B<sub>5</sub>P<sub>3</sub>Sb<sub>2</sub> [#160], under biaxial strain of +2% in the (0001) plane; DFT-r2SCAN; unit-cell edge length a: 3.491 Å; c: 41.79 Å; mass density: 4.412 g/cm^3; mean nearest-neighbour distance: 2.037 Å; minimum first-shell distance around Sb: 2.180 Å; largest Sb–ligand distance in the first coordination shell: 2.292 Å
K<sub>2</sub>N<sub>2</sub>F [#12]; DFT-r2SCAN; computed energy gap: 0.00 eV
Sc<sub>6</sub>SbAs<sub>2</sub>Se<sub>3</sub> [#12]; DFT-r2SCAN; mass density: 5.069 g/cm^3; mean nearest-neighbour distance: 2.716 Å; unit-cell edge length a: 12.37 Å; cell length b: 5.545 Å; c: 7.829 Å; β angle of the conventional unit cell: 108.3 degrees
W<sub>2</sub>IrPt [#139]; DFT-PBEsol; bulk resistivity at room temperature: 14.2 micro-ohm cm
Y<sub>2</sub>La<sub>2</sub>ON<sub>3</sub> [#6]; SevenNet-l3i5 (machine-learned potential); B<sub>0</sub>: 141 GPa
ScZr<sub>4</sub>Al [#65]; DFT-r2SCAN; atomic volume: 22.0 A^3/atom
LiFeBr<sub>4</sub> [#82]; r2SCAN+rVV10 (remark: doubtful: it relaxed to a cell whose proportions differ from the given one's by over 8%); E<sub>f</sub>: -1.23 eV/atom
Cs<sub>2</sub>PdSe<sub>2</sub> [#71]; WC; E<sub>f</sub>: -0.91 eV/atom
AgCuSn [#107]; PET-OMAD-S (machine-learned potential); atomic volume: 17.3 A^3/atom
diiron silicide [#164]; PET-OMat-S (machine-learned potential); atomic volume: 10.7 A^3/atom
Au<sub>2</sub>ZnGe [#225]; MACE-MPA-0 (machine-learned potential); longitudinal wave velocity of the polycrystalline aggregate: 2.786 km/s; transverse sound velocity v<sub>t</sub> of the polycrystalline aggregate: 0.279 km/s; elastic Debye temperature θ<sub>D</sub>: 36.48 K
Zn$_{3}$PbTeSSe$_{2}$ [Cm]; WC (remark: doubtful: it includes the strain energy of another functional's geometry); energy relative to the composition-weighted average of PbZn<sub>3</sub>S<sub>2</sub>Se<sub>2</sub> and PbZn<sub>3</sub>Te<sub>2</sub>Se<sub>2</sub> in their Cmm2 forms: -10.60 meV/atom
Fr<sub>2</sub>AsOCl<sub>5</sub> [#107]; PET-MAD-S 1.6 (machine-learned potential); shear modulus (VRH average): 9.01 GPa; Young's modulus E in the Hill approximation: 23.69 GPa; elastic constant C<sub>11</sub>: 34.55 GPa; elastic constant C<sub>12</sub>: 10.44 GPa; elastic constant C<sub>13</sub>: 17.83 GPa; elastic constant C<sub>33</sub>: 31.89 GPa
La<sub>2</sub>RhC [#71]; DFT-PBEsol; atomic volume: 25.3 A^3/atom
Y6Zn4AlGa [C2/m]; SevenNet-0 (machine-learned potential); E<sub>f</sub>: -0.44 eV/atom
InAl<sub>3</sub>P<sub>2</sub>Sb<sub>2</sub> [#8], under biaxial strain of +2% in the (001) plane; SevenNet-0 (machine-learned potential); energy difference ΔE with respect to the unstrained lattice: 5.221 meV/atom; mean in-plane stress (negative in compression): 1.579 GPa
HfNbO4 [I-4m2], at 4 GPa; MACE-MPA-0 (machine-learned potential); atomic volume: 13.4 A^3/atom
rock-salt lead(II) selenide [#225], uniaxial strain ε = -1.2% along [111]; DFT-HSE06; computed energy gap: 0.66 eV [measured: unstrained PbSe (Fm-3m): band gap = 0.27 eV (approximate)]
MgIrCuGa [#216]; SG4; atomic volume: 13.9 A^3/atom
Hf<sub>2</sub>Ir<sub>6</sub>C [#225]; DFT-HSE06; density of states within about 0.2 eV of the Fermi energy: 0.339 states/eV per atom
Sn<sub>2</sub>Si<sub>3</sub>C<sub>4</sub>Ge [#160], at 4.5 GPa; HSEsol; computed energy gap: 0.00 eV
PdInAu<sub>2</sub>Sn<sub>2</sub> [#160]; DFT-r2SCAN; E<sub>f</sub>: -0.19 eV/atom
CsPbBr<sub>2</sub>Cl [#36]; PET-OMat-S (machine-learned potential); shear modulus (VRH average): 6.72 GPa; Young's modulus E in the Hill approximation: 17.56 GPa; maximum zone-centre vibrational frequency of the computational cell: 151.1 cm-1; energy relative to the composition-weighted average of CsPbBr<sub>3</sub> and CsPbCl<sub>3</sub> in their Cmcm forms: 5.910 meV/atom; polycrystalline Poisson's ratio ν (Hill average): 0.306; longitudinal wave velocity of the polycrystalline aggregate: 2.300 km/s
TaNbAs<sub>2</sub> [#7]; MS-B86bl; energy relative to the composition-weighted average of TaAs and NbAs in their I41md forms: -1.937 meV/atom